An added Si atom (bonded to 3 N at 1.76 to 1.80 Å; 0.9 Å into the GaN from the interface at the Ga face (0001) of GaN) at a Ga dangling bond (backed by three N) with Si in place of the Ga (charge +1; spin moment 1 μB; 0.9 Å into the GaN from the interface at the Ga face (0001) of GaN) in a stack of SiO2 on polar-face GaN was studied in hybrid DFT (HSE06) (remark: one small model of the interface), where its intrinsic-atomic-orbital (IAO) charge of Si (ground state) equals 1.13 e. A Si atom (bonded to 4 O at 1.57 to 1.64 Å; bonded to the added O; 0.3 Å into the amorphous SiO2 from the interface) at interstitial O (charge -2; 1.1 Å into the amorphous HfO2 from the interface) in a stack of amorphous HfO2 on amorphous SiO2 was studied in hybrid DFT (HSE06) (remark: one small model of the interface), where its intrinsic-atomic-orbital (IAO) charge of Si (ground state) equals 1.73 e. Within hybrid DFT (HSE06), a Si atom (bonded to 2 O at 1.59 to 1.92 Å and 2 C at 1.86 to 1.87 Å; 1.9 Å from the defect's centre; 0.6 Å into the 4H-SiC from the interface at the Si face (0001) of 4H-SiC) at a C vacancy (charge +2; 1.3 Å into the 4H-SiC from the interface at the Si face (0001) of 4H-SiC) in a stack of SiO2/4H-SiC (polar faces) (remark: one small model of the interface; atoms move off their sites) is found to have an intrinsic-atomic-orbital (IAO) charge of Si (ground state) of 1.41 e. A Si atom (bonded to 4 O at 1.57 to 1.77 Å; 2.7 Å from the defect's centre; 5.1 Å into the amorphous SiO2 from the interface) at an O vacancy with added H (charge +3; 4.6 Å into the amorphous SiO2 from the interface) in a stack of a-SiO2/a-InGaZnO4 stack (model 2) was studied in hybrid DFT (HSE06) (remark: one small model of the interface; includes a wider rearrangement of the stack; atoms move off their sites; the passivant doesn't stay bonded at the defect), where its intrinsic-atomic-orbital (IAO) charge of Si (ground state) equals 1.85 e. Within hybrid DFT (HSE06), a Si atom (bonded to 3 Si at 2.30 to 2.34 Å; 2.9 Å from the defect's centre; 2.0 Å into the Si from the interface) at C on Si's site with added H (charge 0; spin moment 1 μB; 3.7 Å into the Si from the interface) in a stack of SiO2-covered Si(001) (remark: one small model of the interface) is found to have an intrinsic-atomic-orbital (IAO) charge of Si (ground state) of -0.12 e.